Calculated properties

formula	space group	method	remark	result
CuCoAuSe3	Pm	r²SCAN+rVV10	the magnetic order is undecided	maximum magnetic moment on an individual atom 1.13 μB; saturation magnetization 0.10 T; magnitude of the spin polarisation P at the Fermi energy 40 %; energy advantage of parallel spin alignment over the best alternative arrangement 0.0 meV per magnetic atom
Zr2SiO6	P-1	r2SCAN meta-GGA	-	average volume per atom 10.7 A^3/atom
PbY2ZrO6	R3	HSE06 hybrid DFT	-	calculated direct band gap 4.10 eV
K13Fe17O32	I-4	HSE06 hybrid DFT	the magnetic order is undecided	maximum magnetic moment on an individual atom 3.87 μB; saturation magnetization 0.06 T; energy advantage of parallel spin alignment over the best alternative arrangement -349 meV per magnetic atom